| Compound | System | Method | Remark | QCC C_Q for Zn-67 [MHz] | Asymmetry η_Q of the quadrupole coupling tensor |
|---|---|---|---|---|---|
| amorphous mixed oxide of indium, gallium and zinc in the atomic proportions 1:3:2 | Zn atom (bonded to 5 O; 2.50 Å from the defect) at an O vacancy holding two H (charge +2; as one H on metal and a hydroxyl; the missing O was bonded to 2 Ga and 2 Zn; nearest metals Zn at 1.5 Å, Ga at 1.9 Å, Zn at 2.2 Å, Ga at 2.3 Å and Ga at 3.3 Å) | DFT (r2SCAN) | such values missed their lab check; a learned potential made the glass | -14.9 | 0.76 |